DFT results

r2SCAN+rVV10 predicts that a single Rh adatom at a B step (with a triangular microfacet), with Co in every second site of its edge, of Rh(111) (remark: this method missed its lab check on metal adatoms; the added element's arrangement is assumed) has an adsorption energy at the step's foot, from the free atom (negative if bound) of -5.161 eV.

r2SCAN+rVV10 predicts that the band of the scissor of NH2 bonded to Hf and Si (one mode per cell) at the reacting site after the step N-H* + Hf(NMe2)4 → N-Hf(NMe2)3* + HNMe2 on β-Si₃N₄(0001) covered with NH₂ (6.0 nm⁻²) and NH (6.0 nm⁻²) (cell covering 1.5 square nanometres) (remark: such values missed their lab check in r2SCAN+rVV10; the product may have lower forms) has a harmonic wavenumber of 1575 cm-1 and a harmonic wavenumber with D in place of H of 1167 cm-1.

B3LYP-D4/C-PCM gives the fourth transition state in the aqueous cleavage of the Si-O bond of SiF3-OSiH3 (a cluster model of SiO2) by HCl (3 further explicit waters, etchant at 1 mol/L, its parts already together, associative path; at this point: Si-O breaks and H transfer) a Si-O distance (bond to the leaving group) of 2.820 Å and a magnitude of the imaginary frequency of 55 cm-1.

rev-vdW-DF2 predicts that the reaction Co(cyclo[CCHCHCHCH])(Cp)* → Co(Cp)* + cyclo[CCHCHCHCH]* on Co/Si-terminated CoSi(100) (remark: this method missed its lab check) has an activation barrier from the adsorbed reactant of 0.86 eV.

r2SCAN-D4/SMD//B3LYP-D4 gives the SiON wet-etch step in which HF₂⁻ cleaves the Si-O bond of the model cluster Si(NH₂)(OH)₂-OSiH₃ in water (3 additional explicit water molecules, 1 M etchant, associative mechanism) (remark: this method missed its lab check; probably overstates the barrier, as another protonated group would leave first) a Gibbs energy barrier at 25 °C (largest rise from the reactants or any minimum reached first) of 56.3 kJ/mol and a log10 of the Eyring rate per bond in s⁻¹ (25 °C, 1 mol/L of etchant) of 2.9.

LAK on r2SCAN geometries predicts that an O atom (bonded to 1 In, 1 Ga and 1 Zn; 2.53 Å from the defect) at an O vacancy (charge +2; the missing O was bonded to 1 In and 2 Ga; nearest metals Ga at 2.0 Å, In at 2.1 Å, Ga at 2.3 Å, Zn at 2.7 Å and In at 3.4 Å) in amorphous oxide with a metal composition of In:Ga:Zn = 3:1:1 (remark: such values missed their lab check; a learned potential made the glass; the sign means little, as η is near 1) has a quadrupole coupling C_Q of ¹⁷O of -3.41 MHz.

B2GP-PLYP-D3(BJ)//ωB97X-D3(BJ) gives the reaction NbFCl₂(g) + e⁻ → NbCl₂⁺(g) + F(g) + 2e⁻ (remark: not checked against measurements) a thermochemical threshold energy at 0 K of 13.84 eV.

LAK on r2SCAN geometries predicts that an O atom (bonded to 4 In at 2.12 to 2.29 Å) in amorphous oxide with a metal composition of In:Ga:Zn = 5:1:3 (pristine structure from quench run 4) (remark: such values missed their lab check; a learned potential made the glass) has a quadrupole coupling C_Q of ¹⁷O of 3.72 MHz.

rev-vdW-DF2 predicts that the band of the C-H stretch of CH3 bonded to Si (one mode per cell) on amorphous SiO2 with 4.1 Si-CH3 per nm² (cell covering 1.5 square nanometres) (remark: one small patch, and a learned potential made the glass) has a mean length of the stretching bonds of 1.085 Å.

PBEsol + Boltzmann transport with a constant relaxation time gives D022 TaNi3 [I4/mmm] (r2SCAN structure) (remark: the same calculation in r2SCAN missed its lab check on Hall coefficients for a constant mean free path) an ordinary weak-field Hall coefficient at 295 K (negative if electron-like) (field along a) of 1.41 ×10⁻¹⁰ m³/C, an ordinary weak-field Hall coefficient at 295 K (negative if electron-like) (field along c) of 3.14 ×10⁻¹⁰ m³/C and an ordinary weak-field Hall coefficient at 295 K (negative if electron-like) (averaged over directions) of 1.99 ×10⁻¹⁰ m³/C.

rev-vdW-DF2 gives the band of the bend of OH bonded to three Zn (the higher in wavenumber of 2 such; 4 modes per cell) on hydroxylated wurtzite ZnO(10-10), with 3.0 terminal OH, 3.0 bridging OH and 3.0 H2O per nm² (1.3 nm² cell) (remark: such values missed their lab check in r2SCAN+rVV10) a harmonic wavenumber (intensity-weighted mean) of 1068 cm-1.

rev-vdW-DF2//r2SCAN+rVV10 gives O₂ adsorbed on the hydroxylated anatase TiO₂ (001) surface (4.7 terminal OH nm⁻²) (not dissociated, surface concentration 0.78E14 cm-2) (remark: not checked against measurements; the real surface's reconstruction is left out) an adsorption energy (negative if bound) of -0.11 eV.

CCSD(T)//ωB97X-D3(BJ) gives RuO₂Cl₂ → RuO₂Cl + Cl (gas phase) (remark: not checked against measurements; some of this molecule's thresholds have a large triples correction) a bond dissociation energy at 0 K of 2.30 eV.

scalar-relativistic MP2 gives a pair of neutral Mo and Bi atoms in vacuum (lowest electronic state found, relative to the separated-atom limit) (remark: not checked against measurements) an interaction energy (0.5 Å apart) of 3990.4 eV, an interaction energy (0.6 Å apart) of 2217.6 eV, an interaction energy (0.7 Å apart) of 1296.1 eV, an interaction energy (0.8 Å apart) of 772.3 eV, an interaction energy (0.9 Å apart) of 475.0 eV and an interaction energy (1 Å apart) of 303.1 eV.

r²SCAN predicts that an O atom (bonded to 5 In; to 4 In without the defect; 3.39 Å from the defect) at an O vacancy (charge +2; the missing O was bonded to 4 In; nearest metals In at 1.9 Å, In at 2.3 Å, In at 2.6 Å, In at 2.8 Å and In at 3.0 Å) in amorphous In2O3 (remark: such values missed their lab check; a learned potential made the glass) has a quadrupole coupling C_Q of ¹⁷O of -1.62 MHz and a field-gradient asymmetry η of 0.65.

optB88-vdW//rev-vdW-DF2 gives CH₂C(C)CH₂* → CH₂C(C)CH* + H* on Ru(0001) (remark: the same calculation in rev-vdW-DF2 missed its lab check) an activation barrier from the adsorbed reactant of 0.74 eV.

r²SCAN predicts that wurtzite AlN with Be on 25% of the cation sites and Si on 25% of the cation sites (stress-free, one quasi-random Al24Be12Si12N48 cell) has a longitudinal sound speed along c at open circuit of 11.45 km/s.

r2SCAN on r2SCAN+rVV10 geometries gives an N atom (in C6H18HfN3; bonded to 2 C and Hf; accepting an H bond from N; one of 3 alike) of the adsorbed product of the step N-H* + Hf(NMe2)4 → N-Hf(NMe2)3* + HNMe2 on TiN(111) slab capped by a complete layer of NH in place of the next N plane (surface concentration Γ = 1.08 nm⁻²) (remark: an idealized termination; the product may have lower forms; the hole is probably overscreened in this small cell) a Bader charge of N (with the core hole, counting its charge) of -1.19 e and an adsorbate's gain of Bader electrons with the core hole (which overstates the charge transfer) of 0.39.

binary-encounter-Bethe (BEB) theory on Hartree-Fock orbitals with an ωB97M-V threshold gives gaseous CH2(SiCl3)2 (name: bis(trichlorosilyl)methane) (remark: not checked against measurements) a total electron-impact ionization cross section at 100 eV of 23.6 Å², a total electron-impact ionization cross section at 200 eV of 18.4 Å², a total electron-impact ionization cross section at 500 eV of 10.6 Å² and a total electron-impact ionization cross section at 1000 eV of 6.35 Å².

rev-vdW-DF2 gives Ti(CH2)Cl3 adsorbed on Si-terminated C49-TiSi2(021) (axes a < c < b) a net Bader charge on the adsorbate of -1.07 e, a work function change on adsorption (one adsorbate per 1.36 nm²) of 0.42 eV and a highest harmonic wavenumber of the adsorbate of 2975 cm-1.

ωB97X-D3(BJ) predicts that gaseous NbOBr3⁺ (doublet, cation of: tribromooxoniobium) has a zero-point energy of 0.162 eV, a lowest harmonic wavenumber of 40 cm-1 and a highest harmonic wavenumber of 1124 cm-1.

PBEsol on r2SCAN geometries predicts that V substituting for Zr at the I2 intrinsic stacking fault on (0001) in Zr [#194] (remark: not checked against measurements; this method finds another magnetic state) has a segregation energy (on the site nearest the fault plane, negative if bound) of -0.042 eV and a segregation energy (on the lowest site near the fault, negative if bound) of -0.077 eV.

r²SCAN gives an O atom (bonded to 1 Ga and 3 Zn; 2.93 Å from the defect) at an O vacancy holding one H (charge -1; as H on metal; the missing O was bonded to 1 Ga and 3 Zn; nearest metals Ga at 1.8 Å, Zn at 1.9 Å, Zn at 2.2 Å, Zn at 2.6 Å and Zn at 3.3 Å) in amorphous oxide with a metal composition of In:Ga:Zn = 1:3:6 (remark: not checked against measurements; a learned potential made the glass; metals trap two of the electrons, and in HSE06 such forms are almost never as stable as charge +1; without the cell's charged background, about 0.2 eV higher per unit of positive charge; with the core hole its sign may differ) an initial-state O 1s binding-energy shift (relative to its element's mean in the defect-free film) of -0.06 eV and an initial-state O 1s binding-energy shift (relative to the same atom without the defect) of -0.05 eV.

optB88-vdW//rev-vdW-DF2 predicts that Al-terminated Al₃Ti(110) with an adlayer of OH (1.4 nm² of surface per periodic cell) (remark: not checked against measurements; the surface itself rearranges) has a mean formation energy per adsorbate (10.7 per nm², against H2O(g) and H2(g)) of -1.55 eV, a mean formation energy per adsorbate (12.9 per nm², against H2O(g) and H2(g)) of -1.57 eV and a mean formation energy per adsorbate (15.0 per nm², against H2O(g) and H2(g)) of -1.50 eV.